DFT results

[r2SCAN+DMFT at 600 K with no U on the anions, paramagnetic, at long wavelengths] CrTiTaO6 in P42nm, No. 102: long-wavelength refractive index from DMFT = 2.34
[r2SCAN+DMFT at 600 K with no U on the anions, paramagnetic, at long wavelengths] NbMoO4 in P-421m: long-wavelength refractive index from DMFT = 2.87
[r2SCAN+DMFT at 600 K with no U on the anions, paramagnetic, at long wavelengths] CaTi4O8 in P-1, No. 2: long-wavelength refractive index from DMFT = 2.15
[PBEsol+DMFT at 600 K with no U on the anions, paramagnetic, at long wavelengths] BaPbMnTiO6 in R3m, No. 160, double counting: following, bands: pbesol, kelvin: 600, wavelength: 633: long-wavelength refractive index from DMFT = 2.84